Relaxed structures from a DFT study of the etch step (*O)2SiF2 + HCl(g) → (*O)SiClF2 + *OH (HCl breaking the Si-O back bond; once the site has reacted with 1 HF) on α-cristobalite SiO2(101) with 4.9 NH2 per nm²

They can include metastable forms, forms that only their symmetry keeps from distorting, and reference structures, such as a clean host or a free molecule. Many lattices were held, and may come from another functional. Learned potentials proposed many of the starting structures, and made any amorphous part.

A slab (1 Cl, 2 F, 24 H, 7 N, 56 O and 32 Si atoms), relaxed in r2SCAN+rVV10 with the first 40 atoms held:
122
Lattice="12.8567 0 0 -2.0524 12.6918 0 0 0 22.5" pbc="T T F"
H 7.08 2.814 6
H 3.353 5.987 6
H -0.375 9.16 6
H 8.755 12.333 6
H 1.73 0.184 6.474
H 10.859 3.357 6.474
H 7.132 6.53 6.474
H 3.405 9.703 6.474
O 5.86 1.102 7.332
O 2.133 4.275 7.332
O 11.262 7.448 7.332
O 7.535 10.621 7.332
Si 6.589 2.542 7.355
Si 2.862 5.715 7.355
Si -0.866 8.888 7.355
Si 8.264 12.061 7.355
Si 2.254 0.295 7.843
O 9.267 0.518 7.774
Si 11.383 3.467 7.843
O 5.539 3.691 7.774
Si 7.656 6.64 7.843
O 1.812 6.864 7.774
Si 3.929 9.813 7.843
O 10.941 10.037 7.774
O 0 2.816 7.898
O 9.129 5.989 7.898
O 5.402 9.162 7.898
O 1.675 12.335 7.898
Si 5.232 0.017 8.345
O 2.383 1.84 8.29
Si 1.505 3.19 8.345
O 11.512 5.013 8.29
Si 10.634 6.363 8.345
O 7.785 8.186 8.29
Si 6.907 9.536 8.345
O 4.058 11.358 8.29
O 7.806 2.577 8.414
O 4.078 5.75 8.414
O 0.351 8.923 8.414
O 9.481 12.096 8.414
Si 9.103 1.721 8.842
Si 1.649 8.066 8.847
O 10.409 2.672 8.87
Si 5.376 4.892 8.851
O 6.683 5.842 8.866
O 2.955 9.017 8.868
Si 10.779 11.238 8.853
O -0.775 12.194 8.865
O 5.284 0.631 9.843
O 1.551 3.849 9.814
O 10.677 7.005 9.822
O 6.923 10.168 9.83
O 8.893 1.143 10.342
O 5.17 4.312 10.346
O 1.429 7.485 10.339
O 10.579 10.672 10.355
Si 4.54 0.374 11.249
O 1.683 11.657 11.182
O 0.23 2.171 11.318
Si 0.965 3.612 11.292
O 9.286 5.369 11.324
Si 10.076 6.783 11.297
O 5.706 8.319 11.264
Si 6.307 9.827 11.286
O 3.504 1.593 11.518
O -0.085 4.787 11.637
O 9.062 7.989 11.638
O 5.06 10.764 11.691
Si 9.545 1.356 11.796
Si 2.02 7.65 11.834
H 5.125 11.718 11.829
O 11.002 0.689 11.884
O 7.242 3.8 11.927
Si 5.745 4.401 11.856
O 3.496 7.005 11.917
Si -1.728 10.832 11.869
O -0.28 10.137 12.026
O 9.629 2.899 12.264
O 2.123 9.207 12.266
Si 1.257 10.573 12.314
O -1.566 12.386 12.298
Si 12.509 1.082 12.363
O 2.165 3.656 12.375
Si 8.738 4.261 12.366
O 5.808 5.924 12.394
O 11.277 6.79 12.379
Si 5.024 7.338 12.355
O 7.501 9.955 12.372
O 5.645 0.333 12.454
Si 3.412 2.676 12.733
O 8.579 0.545 12.847
O 4.783 3.535 12.826
Si -0.277 5.917 12.793
Si 8.816 9.106 12.795
O 1.041 6.863 12.862
O 10.102 10.092 12.88
H 3.271 12.439 13.167
N 1.595 11.316 13.818
N -0.201 1.74 13.928
N 8.911 4.896 13.937
N 5.195 8.068 13.895
H -0.378 2.737 14.042
H 4.907 9.038 13.953
H 1.186 12.226 14.022
H 8.742 5.892 14.062
N 3.136 1.888 14.221
N -0.534 5.175 14.305
N 8.565 8.35 14.302
Si 8.245 0.685 14.393
H 2.159 1.838 14.5
H 11.348 5.071 14.571
H 7.59 8.26 14.571
H 1.612 10.741 14.649
H 12.237 1.232 14.696
F 7.43 1.997 14.712
H 8.499 4.378 14.702
H 4.829 7.56 14.69
H 3.73 2.125 15.002
H 0.033 5.456 15.091
H 9.139 8.62 15.086
Cl 5.173 11.791 15.101
F 9.576 0.81 15.238

A slab (1 Cl, 2 F, 24 H, 7 N, 56 O and 32 Si atoms), relaxed in r2SCAN+rVV10 with the first 40 atoms held:
122
Lattice="12.8567 0 0 -2.0524 12.6918 0 0 0 22.5" pbc="T T F"
H 7.08 2.814 6
H 3.353 5.987 6
H -0.375 9.16 6
H 8.755 12.333 6
H 1.73 0.184 6.474
H 10.859 3.357 6.474
H 7.132 6.53 6.474
H 3.405 9.703 6.474
O 5.86 1.102 7.332
O 2.133 4.275 7.332
O 11.262 7.448 7.332
O 7.535 10.621 7.332
Si 6.589 2.542 7.355
Si 2.862 5.715 7.355
Si -0.866 8.888 7.355
Si 8.264 12.061 7.355
Si 2.254 0.295 7.843
O 9.267 0.518 7.774
Si 11.383 3.467 7.843
O 5.539 3.691 7.774
Si 7.656 6.64 7.843
O 1.812 6.864 7.774
Si 3.929 9.813 7.843
O 10.941 10.037 7.774
O 0 2.816 7.898
O 9.129 5.989 7.898
O 5.402 9.162 7.898
O 1.675 12.335 7.898
Si 5.232 0.017 8.345
O 2.383 1.84 8.29
Si 1.505 3.19 8.345
O 11.512 5.013 8.29
Si 10.634 6.363 8.345
O 7.785 8.186 8.29
Si 6.907 9.536 8.345
O 4.058 11.358 8.29
O 7.806 2.577 8.414
O 4.078 5.75 8.414
O 0.351 8.923 8.414
O 9.481 12.096 8.414
Si 9.101 1.72 8.842
Si 1.649 8.065 8.848
O 10.409 2.67 8.872
Si 5.376 4.892 8.853
O 6.683 5.843 8.866
O 2.955 9.017 8.867
Si 10.779 11.238 8.854
O -0.775 12.195 8.865
O 5.278 0.639 9.837
O 1.556 3.858 9.809
O 10.671 7.004 9.823
O 6.925 10.17 9.829
O 8.883 1.133 10.339
O 1.432 7.488 10.341
O 5.181 4.312 10.35
O 10.585 10.671 10.356
Si 4.548 0.377 11.249
O 1.696 11.657 11.188
O 0.26 2.177 11.318
Si 0.981 3.624 11.291
O 9.283 5.378 11.337
Si 10.077 6.789 11.303
O 5.726 8.319 11.274
Si 6.314 9.832 11.287
O 3.507 1.589 11.533
O -0.078 4.79 11.639
O 9.066 7.999 11.646
O 5.061 10.758 11.695
O 11.034 0.692 11.83
Si 9.568 1.344 11.777
Si 2.029 7.652 11.835
H 5.091 11.718 11.81
O 7.255 3.799 11.941
Si 5.759 4.4 11.859
O 3.506 7.009 11.912
Si -1.715 10.832 11.868
O -0.268 10.136 12.025
O 9.649 2.889 12.232
Si 12.529 1.081 12.346
O 2.134 9.208 12.272
Si 1.269 10.575 12.321
O -1.544 12.388 12.293
O 5.685 0.348 12.422
O 2.188 3.677 12.365
Si 8.76 4.246 12.366
O 5.816 5.923 12.399
O 11.287 6.798 12.375
Si 5.034 7.338 12.358
O 7.511 9.976 12.372
Si 3.422 2.685 12.735
O 4.799 3.531 12.832
Si -0.269 5.923 12.792
Si 8.824 9.121 12.8
O 8.653 0.514 12.86
O 1.052 6.864 12.863
O 10.113 10.102 12.882
H 3.343 12.487 13.17
N 1.6 11.317 13.825
N -0.21 1.727 13.919
N 8.966 4.848 13.946
N 5.201 8.062 13.901
H 4.916 9.034 13.961
H 1.204 12.234 14.023
H -0.393 2.719 14.053
H 8.744 5.826 14.114
N 3.137 1.902 14.226
N -0.525 5.179 14.305
N 8.569 8.371 14.31
Si 8.712 0.271 14.427
H 2.153 1.83 14.478
H 11.355 5.074 14.563
H 7.591 8.268 14.565
H 12.277 1.189 14.69
H 8.654 4.275 14.719
H 4.831 7.555 14.694
H 1.596 10.745 14.658
F 8.062 12.398 14.884
H 3.692 2.183 15.022
H 0.033 5.473 15.092
H 9.118 8.682 15.097
Cl 5.232 11.694 15.064
F 8.53 1.635 15.206

A slab (1 Cl, 2 F, 24 H, 7 N, 56 O and 32 Si atoms), relaxed in r2SCAN+rVV10 with the first 40 atoms held:
122
Lattice="12.8567 0 0 -2.0524 12.6918 0 0 0 22.5" pbc="T T F"
H 7.08 2.814 6
H 3.353 5.987 6
H -0.375 9.16 6
H 8.755 12.333 6
H 1.73 0.184 6.474
H 10.859 3.357 6.474
H 7.132 6.53 6.474
H 3.405 9.703 6.474
O 5.86 1.102 7.332
O 2.133 4.275 7.332
O 11.262 7.448 7.332
O 7.535 10.621 7.332
Si 6.589 2.542 7.355
Si 2.862 5.715 7.355
Si -0.866 8.888 7.355
Si 8.264 12.061 7.355
Si 2.254 0.294 7.843
O 9.266 0.518 7.774
Si 11.383 3.467 7.843
O 5.539 3.691 7.774
Si 7.656 6.64 7.843
O 1.812 6.864 7.774
Si 3.929 9.813 7.843
O 10.942 10.037 7.774
O 0 2.816 7.898
O 9.129 5.989 7.898
O 5.402 9.162 7.898
O 1.675 12.335 7.898
Si 5.232 0.017 8.345
O 2.383 1.84 8.29
Si 1.505 3.19 8.345
O 11.512 5.013 8.29
Si 10.634 6.363 8.345
O 7.785 8.186 8.29
Si 6.907 9.536 8.345
O 4.058 11.358 8.29
O 7.806 2.577 8.414
O 4.078 5.75 8.414
O 0.351 8.923 8.414
O 9.48 12.096 8.414
Si 9.103 1.721 8.843
Si 1.649 8.065 8.847
O 10.41 2.671 8.871
Si 5.376 4.893 8.853
O 6.684 5.843 8.867
O 2.955 9.017 8.868
Si 10.779 11.238 8.854
O -0.775 12.194 8.865
O 5.281 0.628 9.844
O 1.551 3.846 9.815
O 10.673 7.006 9.822
O 6.93 10.167 9.829
O 8.89 1.148 10.342
O 1.427 7.484 10.338
O 5.173 4.317 10.35
O 10.579 10.673 10.355
O 1.666 11.657 11.179
Si 4.536 0.368 11.25
O 0.226 2.174 11.324
Si 0.964 3.613 11.293
O 9.288 5.363 11.32
Si 10.072 6.782 11.297
O 5.711 8.309 11.258
Si 6.301 9.821 11.278
O 3.509 1.591 11.528
O -0.084 4.79 11.636
O 9.054 7.985 11.641
O 5.042 10.746 11.665
Si 9.537 1.349 11.801
Si 2.018 7.652 11.833
H 5.08 11.704 11.781
O 10.999 0.689 11.883
O 7.242 3.809 11.943
Si 5.744 4.406 11.862
O 3.494 7.009 11.918
Si -1.735 10.833 11.872
O -0.288 10.137 12.038
O 9.617 2.888 12.279
O 2.118 9.21 12.261
Si 1.251 10.573 12.315
O -1.571 12.387 12.302
Si 12.504 1.082 12.366
O 2.165 3.656 12.375
Si 8.743 4.26 12.371
O 5.8 5.927 12.408
O 11.273 6.792 12.377
Si 5.022 7.344 12.358
O 7.489 9.957 12.373
O 5.646 0.305 12.45
Si 3.412 2.678 12.739
O 8.574 0.508 12.822
O 4.784 3.534 12.829
Si -0.279 5.92 12.791
Si 8.806 9.107 12.794
O 1.038 6.866 12.86
O 10.09 10.095 12.878
H 3.267 12.408 13.16
N 1.602 11.316 13.817
N -0.212 1.735 13.934
N 8.94 4.912 13.933
N 5.192 8.081 13.893
H 4.916 9.056 13.954
H 1.18 12.218 14.031
H -0.398 2.729 14.057
H 8.754 5.906 14.059
N 3.135 1.899 14.23
N -0.536 5.18 14.304
N 8.557 8.354 14.304
Si 8.229 0.316 14.355
H 2.161 1.854 14.518
H 11.347 5.091 14.578
H 7.581 8.264 14.571
H 1.642 10.738 14.644
F 5.294 11.724 14.577
H 12.251 1.211 14.705
H 8.576 4.388 14.717
H 4.829 7.578 14.691
H 3.743 2.115 15.006
Cl 7.24 1.893 15.147
H 0.046 5.445 15.084
H 9.126 8.64 15.087
F 9.545 0.114 15.205

A slab (1 Cl, 2 F, 24 H, 7 N, 56 O and 32 Si atoms), relaxed in r2SCAN+rVV10 with the first 40 atoms held:
122
Lattice="12.8567 0 0 -2.0524 12.6918 0 0 0 22.5" pbc="T T F"
H 7.08 2.814 6
H 3.353 5.987 6
H -0.375 9.16 6
H 8.755 12.333 6
H 1.73 0.184 6.474
H 10.859 3.357 6.474
H 7.132 6.53 6.474
H 3.405 9.703 6.474
O 5.86 1.102 7.332
O 2.133 4.275 7.332
O 11.262 7.448 7.332
O 7.535 10.621 7.332
Si 6.589 2.542 7.355
Si 2.862 5.715 7.355
Si -0.866 8.888 7.355
Si 8.264 12.061 7.355
Si 2.254 0.295 7.843
O 9.267 0.518 7.774
Si 11.383 3.467 7.843
O 5.539 3.691 7.774
Si 7.656 6.64 7.843
O 1.812 6.864 7.774
Si 3.929 9.813 7.843
O 10.941 10.037 7.774
O 0 2.816 7.898
O 9.129 5.989 7.898
O 5.402 9.162 7.898
O 1.675 12.335 7.898
Si 5.232 0.017 8.345
O 2.383 1.84 8.29
Si 1.505 3.19 8.345
O 11.512 5.013 8.29
Si 10.634 6.363 8.345
O 7.785 8.186 8.29
Si 6.907 9.536 8.345
O 4.058 11.358 8.29
O 7.806 2.577 8.414
O 4.078 5.75 8.414
O 0.351 8.923 8.414
O 9.481 12.096 8.414
Si 5.377 4.894 8.847
Si 1.648 8.063 8.848
Si 9.105 1.72 8.852
O 10.41 2.672 8.865
O 6.681 5.845 8.866
O 2.953 9.028 8.873
Si 10.781 11.238 8.852
O -0.77 12.193 8.867
O 5.237 0.656 9.839
O 1.534 3.849 9.806
O 10.679 6.982 9.835
O 6.912 10.144 9.837
O 5.167 4.294 10.332
O 1.439 7.474 10.329
O 8.914 1.148 10.351
O 10.609 10.666 10.353
Si 4.657 0.421 11.322
O 0.119 2.215 11.302
Si 0.881 3.642 11.258
O 9.216 5.407 11.339
Si 10.059 6.791 11.314
O 5.671 8.337 11.323
Si 6.319 9.823 11.307
H 4.263 10.643 11.389
O 2.05 11.601 11.397
O -0.113 4.852 11.586
O 9.081 8.04 11.618
O 3.483 1.486 11.685
O 5.144 10.886 11.701
Si 9.488 1.371 11.845
Si 5.755 4.405 11.836
Si 2.028 7.619 11.83
O 7.229 3.759 11.925
O 3.497 6.956 11.9
Si -1.701 10.872 11.863
O 10.939 0.693 12.018
O -0.209 10.257 12.019
O 9.63 2.932 12.237
O 2.184 9.187 12.229
O 2.11 3.661 12.316
O -1.588 12.436 12.257
O 5.819 0.667 12.411
Si 12.466 1.113 12.376
Si 8.717 4.27 12.377
O 5.839 5.923 12.356
O 11.226 6.771 12.436
Si 5.007 7.31 12.395
O 7.513 9.983 12.378
Si 1.328 10.552 12.418
Si 3.372 2.756 12.687
O 4.755 3.55 12.786
Si -0.296 5.921 12.815
O 1 6.898 12.833
Si 8.841 9.138 12.796
O 8.48 0.623 12.872
O 10.148 10.108 12.873
Si 7.007 0.542 13.463
N -0.095 1.771 13.929
N 8.847 4.892 13.947
N 5.15 7.964 13.96
N 1.415 11.218 13.987
H -0.309 2.763 14.063
H 8.67 5.883 14.088
H 4.876 8.931 14.092
H 2.009 1.84 14.338
N 2.965 2.236 14.336
N -0.448 5.127 14.296
N 8.58 8.387 14.294
F 4.758 11.929 14.336
H 2.339 11.265 14.404
F 6.822 1.724 14.503
H 7.615 8.289 14.593
H 12.427 1.25 14.729
H 8.483 4.354 14.722
H 4.767 7.398 14.712
H 0.762 10.863 14.673
H 3.607 1.585 14.782
H 11.514 5.123 14.766
H 2.891 3.213 14.944
H 0.355 5.117 14.925
H 9.203 8.545 15.071
Cl 2.683 4.814 15.615

A slab (2 F, 23 H, 7 N, 56 O and 32 Si atoms), relaxed in r2SCAN+rVV10 with the first 40 atoms held:
120
Lattice="12.8567 0 0 -2.0524 12.6918 0 0 0 22.5" pbc="T T F"
H 7.08 2.814 6
H 3.353 5.987 6
H -0.375 9.16 6
H 8.755 12.333 6
H 1.73 0.184 6.474
H 10.859 3.357 6.474
H 7.132 6.53 6.474
H 3.405 9.703 6.474
O 5.86 1.102 7.332
O 2.133 4.275 7.332
O 11.262 7.448 7.332
O 7.535 10.621 7.332
Si 6.589 2.542 7.355
Si 2.862 5.715 7.355
Si -0.866 8.888 7.355
Si 8.264 12.061 7.355
Si 2.254 0.295 7.843
O 9.267 0.518 7.774
Si 11.383 3.467 7.843
O 5.539 3.691 7.774
Si 7.656 6.64 7.843
O 1.812 6.864 7.774
Si 3.929 9.813 7.843
O 10.941 10.037 7.774
O 0 2.816 7.898
O 9.129 5.989 7.898
O 5.402 9.162 7.898
O 1.675 12.335 7.898
Si 5.232 0.017 8.345
O 2.383 1.84 8.29
Si 1.505 3.19 8.345
O 11.512 5.013 8.29
Si 10.634 6.363 8.345
O 7.785 8.186 8.29
Si 6.907 9.536 8.345
O 4.058 11.358 8.29
O 7.806 2.577 8.414
O 4.078 5.75 8.414
O 0.351 8.923 8.414
O 9.481 12.096 8.414
Si 9.103 1.72 8.85
Si 5.378 4.893 8.849
Si 1.647 8.062 8.849
O 10.409 2.672 8.866
O 6.681 5.847 8.865
O 2.953 9.026 8.875
Si 10.781 11.239 8.851
O -0.769 12.191 8.867
O 5.249 0.64 9.84
O 1.546 3.826 9.823
O 10.675 7.002 9.823
O 6.919 10.166 9.83
O 8.891 1.147 10.344
O 5.177 4.307 10.338
O 1.442 7.467 10.334
O 10.598 10.664 10.35
Si 4.652 0.463 11.327
O 0.131 2.2 11.319
Si 0.925 3.609 11.292
O 9.248 5.395 11.331
Si 10.062 6.794 11.297
O 5.677 8.343 11.264
Si 6.326 9.832 11.293
H 4.28 10.701 11.36
O 2.05 11.636 11.446
O 3.519 1.564 11.64
O -0.085 4.826 11.611
O 9.063 8.019 11.618
O 5.156 10.883 11.724
Si 9.49 1.354 11.83
Si 5.747 4.41 11.848
Si 2.035 7.631 11.83
O 7.232 3.778 11.939
O 3.507 6.974 11.926
Si -1.701 10.866 11.856
O 10.937 0.664 11.955
O -0.21 10.245 11.991
O 9.635 2.916 12.226
O 2.178 9.196 12.217
O -1.598 12.421 12.273
O 5.841 0.693 12.399
Si 12.45 1.098 12.377
O 2.111 3.628 12.389
Si 8.733 4.259 12.363
O 5.852 5.941 12.359
O 11.259 6.803 12.383
Si 5.034 7.333 12.358
O 7.513 9.97 12.376
Si 1.316 10.561 12.424
Si 3.387 2.72 12.806
O 4.753 3.592 12.813
Si -0.287 5.933 12.786
Si 8.843 9.128 12.787
O 8.496 0.615 12.879
O 1.031 6.884 12.858
O 10.154 10.086 12.865
Si 7.015 0.561 13.458
N -0.22 1.745 13.937
N 8.902 4.884 13.939
N 5.215 8.05 13.899
H 4.938 9.021 13.992
N 1.348 11.158 14.011
H -0.363 2.743 14.071
H 8.694 5.87 14.075
N -0.547 5.191 14.291
N 8.598 8.379 14.294
F 4.748 11.959 14.347
N 3.143 2.159 14.379
H 2.237 11.365 14.444
F 6.854 1.75 14.499
H 2.274 1.67 14.556
H 11.347 5.107 14.597
H 7.632 8.297 14.594
H 12.286 1.229 14.731
H 8.518 4.341 14.702
H 4.884 7.527 14.699
H 0.693 10.798 14.688
H 3.915 1.746 14.881
H 0.096 5.33 15.054
H 9.218 8.577 15.064

A slab (1 Cl, 2 F, 24 H, 7 N, 56 O and 32 Si atoms), relaxed in r2SCAN+rVV10 with the first 40 atoms held:
122
Lattice="12.8567 0 0 -2.0524 12.6918 0 0 0 22.5" pbc="T T F"
H 7.08 2.814 6
H 3.353 5.987 6
H -0.375 9.16 6
H 8.755 12.333 6
H 1.73 0.184 6.474
H 10.859 3.357 6.474
H 7.132 6.53 6.474
H 3.405 9.703 6.474
O 5.86 1.102 7.332
O 2.133 4.275 7.332
O 11.262 7.448 7.332
O 7.535 10.621 7.332
Si 6.589 2.542 7.355
Si 2.862 5.715 7.355
Si -0.866 8.888 7.355
Si 8.264 12.061 7.355
Si 2.254 0.295 7.843
O 9.267 0.518 7.774
Si 11.383 3.467 7.843
O 5.539 3.691 7.774
Si 7.656 6.64 7.843
O 1.812 6.864 7.774
Si 3.929 9.813 7.843
O 10.941 10.037 7.774
O 0 2.816 7.898
O 9.129 5.989 7.898
O 5.402 9.162 7.898
O 1.675 12.335 7.898
Si 5.232 0.017 8.345
O 2.383 1.84 8.29
Si 1.505 3.19 8.345
O 11.512 5.013 8.29
Si 10.634 6.363 8.345
O 7.785 8.186 8.29
Si 6.907 9.536 8.345
O 4.058 11.358 8.29
O 7.806 2.577 8.414
O 4.078 5.75 8.414
O 0.351 8.923 8.414
O 9.481 12.096 8.414
Si 9.105 1.718 8.85
Si 5.373 4.894 8.845
Si 1.65 8.068 8.847
Si 10.779 11.237 8.85
O 10.404 2.679 8.867
O 6.686 5.837 8.87
O 2.958 9.025 8.872
O -0.772 12.191 8.865
O 5.284 0.669 9.822
O 1.488 3.809 9.837
O 10.715 6.976 9.832
O 6.923 10.145 9.841
O 8.91 1.144 10.346
O 5.129 4.32 10.336
O 1.463 7.499 10.34
O 10.575 10.64 10.334
Si 4.646 0.424 11.282
Si 0.907 3.594 11.332
O 9.251 5.39 11.326
Si 10.105 6.78 11.303
O 5.748 8.278 11.282
Si 6.362 9.785 11.312
O 1.972 11.625 11.28
O 0.101 2.194 11.397
H 4.297 10.609 11.436
O 3.516 1.532 11.594
O 9.095 8 11.588
O -0.081 4.813 11.711
Si 9.492 1.329 11.843
Si 5.683 4.386 11.845
Si 2.055 7.676 11.835
Si -1.673 10.827 11.824
O 5.18 10.803 11.777
O 7.185 3.763 11.884
O 3.518 6.993 11.929
O -0.181 10.213 11.887
O 10.937 0.656 11.998
O 9.623 2.919 12.202
Si 8.684 4.214 12.245
O 2.233 9.236 12.248
O -1.562 12.385 12.222
O 5.813 0.586 12.385
Si 12.467 1.04 12.427
O 2.144 3.604 12.371
O 5.816 5.891 12.422
O 11.246 6.74 12.436
Si 5.044 7.319 12.385
O 7.553 9.928 12.393
Si 1.326 10.581 12.365
Si 3.379 2.647 12.783
O 4.749 3.523 12.826
O 1.027 6.97 12.846
Si 8.89 9.089 12.781
O 8.458 0.626 12.861
Si -0.239 5.952 12.871
O 10.198 10.048 12.851
Si 6.982 0.563 13.462
N 8.655 4.838 13.934
N 5.228 8.049 13.916
N 1.387 11.175 13.945
N -0.15 1.525 14.035
H 8.831 5.85 14.018
H 5.047 9.045 13.981
H 1.128 12.142 14.125
N 3.129 1.909 14.289
N 8.669 8.265 14.262
F 6.782 1.822 14.404
H 12.127 2.283 14.403
H 7.748 4.663 14.369
N -0.316 5.374 14.435
F 4.782 12.002 14.409
H 2.176 10.919 14.522
H 2.156 1.862 14.584
H 9.383 4.272 14.604
H 7.716 8.26 14.609
H 12.652 0.767 14.707
H 4.827 7.583 14.719
H 11.859 4.725 14.822
H 9.323 8.445 15.012
H 3.744 2.132 15.057
H 0.33 5.71 15.129
Cl 10.371 3.281 15.664

A slab (2 F, 23 H, 7 N, 56 O and 32 Si atoms), relaxed in r2SCAN+rVV10 with the first 40 atoms held:
120
Lattice="12.8567 0 0 -2.0524 12.6918 0 0 0 22.5" pbc="T T F"
H 7.08 2.814 6
H 3.353 5.987 6
H -0.375 9.16 6
H 8.755 12.333 6
H 1.73 0.184 6.474
H 10.859 3.357 6.474
H 7.132 6.53 6.474
H 3.405 9.703 6.474
O 5.86 1.102 7.332
O 2.133 4.275 7.332
O 11.262 7.448 7.332
O 7.535 10.621 7.332
Si 6.589 2.542 7.355
Si 2.862 5.715 7.355
Si -0.866 8.888 7.355
Si 8.264 12.061 7.355
Si 2.254 0.295 7.843
O 9.267 0.518 7.774
Si 11.383 3.467 7.843
O 5.539 3.691 7.774
Si 7.656 6.64 7.843
O 1.812 6.864 7.774
Si 3.929 9.813 7.843
O 10.941 10.037 7.774
O 0 2.816 7.898
O 9.129 5.989 7.898
O 5.402 9.162 7.898
O 1.675 12.335 7.898
Si 5.232 0.017 8.345
O 2.383 1.84 8.29
Si 1.505 3.19 8.345
O 11.512 5.013 8.29
Si 10.634 6.363 8.345
O 7.785 8.186 8.29
Si 6.907 9.536 8.345
O 4.058 11.358 8.29
O 7.806 2.577 8.414
O 4.078 5.75 8.414
O 0.351 8.923 8.414
O 9.481 12.096 8.414
Si 9.104 1.72 8.849
O 10.408 2.673 8.866
Si 5.377 4.892 8.852
O 6.682 5.845 8.866
Si 1.648 8.066 8.853
O 2.957 9.023 8.876
Si 10.779 11.239 8.851
O -0.77 12.19 8.867
O 5.276 0.65 9.832
O 1.539 3.82 9.826
O 10.67 6.998 9.825
O 6.918 10.156 9.833
O 8.895 1.143 10.342
O 5.173 4.311 10.346
O 10.572 10.677 10.349
O 1.443 7.504 10.353
Si 4.643 0.408 11.293
O 0.116 2.176 11.311
Si 0.918 3.581 11.292
O 9.25 5.375 11.326
Si 10.061 6.776 11.299
O 5.719 8.3 11.272
Si 6.34 9.803 11.297
H 4.288 10.666 11.344
O 1.996 11.595 11.316
O 3.505 1.51 11.604
O -0.09 4.794 11.629
O 9.057 7.993 11.634
O 5.154 10.831 11.737
Si 9.475 1.34 11.836
Si -1.7 10.858 11.848
Si 5.731 4.388 11.863
O 3.504 6.994 11.931
Si 2.027 7.642 11.856
O -0.205 10.254 11.919
O 10.923 0.652 11.981
O 7.222 3.773 11.954
O 9.623 2.902 12.235
O 2.159 9.192 12.317
O -1.598 12.41 12.292
O 5.807 0.593 12.398
Si 12.441 1.082 12.384
O 2.113 3.576 12.382
Si 8.728 4.249 12.367
O 5.808 5.908 12.409
O 11.263 6.782 12.38
Si 5.034 7.325 12.373
O 7.526 9.96 12.376
Si 1.308 10.573 12.4
Si 3.385 2.649 12.773
O 4.743 3.531 12.811
Si -0.288 5.913 12.792
Si 8.854 9.116 12.794
O 8.464 0.603 12.864
O 1.033 6.856 12.863
O 10.168 10.067 12.859
Si 6.988 0.504 13.456
N -0.209 1.746 13.939
N 8.911 4.88 13.939
N 5.213 8.065 13.904
H 4.99 9.052 13.968
N 1.379 11.177 13.98
H -0.406 2.736 14.071
H 8.722 5.871 14.076
H 1.136 12.15 14.144
N 3.155 1.925 14.294
N -0.544 5.169 14.302
N 8.612 8.379 14.309
F 4.797 11.905 14.358
F 6.8 1.705 14.479
H 2.185 10.929 14.537
H 2.191 1.844 14.601
H 11.34 5.084 14.583
H 7.644 8.284 14.594
H 12.313 1.215 14.732
H 8.53 4.345 14.708
H 4.835 7.58 14.707
H 3.779 2.165 15.05
H 0.049 5.414 15.08
H 9.203 8.644 15.082

A slab (1 Cl, 2 F, 24 H, 7 N, 56 O and 32 Si atoms), relaxed in r2SCAN+rVV10 with the first 40 atoms held:
122
Lattice="12.8567 0 0 -2.0524 12.6918 0 0 0 22.5" pbc="T T F"
H 7.08 2.814 6
H 3.353 5.987 6
H -0.375 9.16 6
H 8.755 12.333 6
H 1.73 0.184 6.474
H 10.859 3.357 6.474
H 7.132 6.53 6.474
H 3.405 9.703 6.474
O 5.86 1.102 7.332
O 2.133 4.275 7.332
O 11.262 7.448 7.332
O 7.535 10.621 7.332
Si 6.589 2.542 7.355
Si 2.862 5.715 7.355
Si -0.866 8.888 7.355
Si 8.264 12.061 7.355
Si 2.254 0.295 7.843
O 9.267 0.518 7.774
Si 11.383 3.467 7.843
O 5.539 3.691 7.774
Si 7.656 6.64 7.843
O 1.812 6.864 7.774
Si 3.929 9.813 7.843
O 10.941 10.037 7.774
O 0 2.816 7.898
O 9.129 5.989 7.898
O 5.402 9.162 7.898
O 1.675 12.335 7.898
Si 5.232 0.017 8.345
O 2.383 1.84 8.29
Si 1.505 3.19 8.345
O 11.512 5.013 8.29
Si 10.634 6.363 8.345
O 7.785 8.186 8.29
Si 6.907 9.536 8.345
O 4.058 11.358 8.29
O 7.806 2.577 8.414
O 4.078 5.75 8.414
O 0.351 8.923 8.414
O 9.481 12.096 8.414
Si 9.103 1.718 8.848
Si 5.378 4.889 8.848
Si 10.781 11.241 8.847
O 10.406 2.673 8.865
O 6.677 5.85 8.867
Si 1.647 8.067 8.852
O 2.96 9.02 8.877
O -0.769 12.192 8.864
O 5.268 0.649 9.832
O 1.538 3.83 9.822
O 10.634 6.981 9.834
O 6.952 10.152 9.84
O 8.893 1.109 10.327
O 5.172 4.292 10.332
O 10.587 10.673 10.339
O 1.441 7.516 10.359
O 5.702 8.292 11.208
Si 4.65 0.407 11.302
O 0.102 2.2 11.3
Si 0.919 3.594 11.292
Si 10.042 6.785 11.325
Si 6.347 9.795 11.287
H 4.309 10.71 11.271
O 2.005 11.59 11.317
O 9.219 5.395 11.4
O 3.512 1.502 11.631
O -0.077 4.815 11.633
O 9.054 8.015 11.667
O 5.157 10.814 11.72
Si 9.494 1.316 11.812
Si 5.753 4.361 11.842
Si -1.697 10.885 11.839
O 10.94 0.62 11.948
O 7.24 3.755 11.928
Si 1.984 7.659 11.873
O -0.209 10.26 11.94
O 3.469 7.005 11.974
O 9.666 2.884 12.16
O 5.83 5.914 12.324
Si 5.02 7.285 12.254
O 2.151 9.199 12.348
O -1.561 12.442 12.252
O 5.833 0.583 12.385
Si 12.444 1.091 12.366
O 2.121 3.579 12.374
Si 8.746 4.201 12.39
O 11.27 6.804 12.374
Si 1.303 10.592 12.417
O 7.455 9.865 12.454
Si 3.392 2.659 12.786
O 4.751 3.543 12.798
Si -0.306 5.915 12.81
O 10.129 10.148 12.835
O 8.483 0.604 12.857
O 1.015 6.867 12.886
Si 8.87 9.125 12.853
Si 7.007 0.5 13.455
N -0.227 1.748 13.923
N 5.146 8.037 13.884
H 5.682 8.908 13.9
N 8.939 4.66 14.013
N 1.378 11.211 13.989
H -0.425 2.736 14.065
H 1.086 12.171 14.151
N 3.185 1.969 14.322
N -0.585 5.169 14.308
H 4.237 8.246 14.292
F 4.817 11.883 14.33
H 8.349 5.414 14.371
N 8.766 8.538 14.418
F 6.812 1.689 14.479
H 2.212 11.025 14.529
H 2.227 1.885 14.642
H 11.292 5.091 14.57
H 5.697 7.325 14.636
H 12.321 1.209 14.721
H 8.839 3.891 14.668
H 8.082 7.877 14.779
H 9.592 8.552 14.996
H 3.801 2.273 15.064
H -0.007 5.402 15.101
Cl 6.572 6.344 15.704
